{"formula": "Sc2ZnIn", "sg": "P4/mmm", "xc": "PET-OMAD-S (machine-learned potential)", "volume [Å³ per atom]": 19.8}
{"formula": "In4Ga2P3As3", "sg": "P3m1", "case": "pressurized to 2 GPa", "xc": "PET-OMat-S (machine-learned potential)", "remark": "without LO-TO splitting", "top optical phonon [cm⁻¹]": 353}
{"formula": "Zr2InN", "sg": "P6_3/mmc", "xc": "DFT-r2SCAN", "lowest optical phonon at the zone centre (negative if imaginary) [cm⁻¹]": 66.08}
{"formula": "ZrSb2", "sg": "I4/mcm", "xc": "MACE-MPA-0 (machine-learned potential)", "lowest optical phonon at the zone centre (negative if imaginary) [cm⁻¹]": 31.63}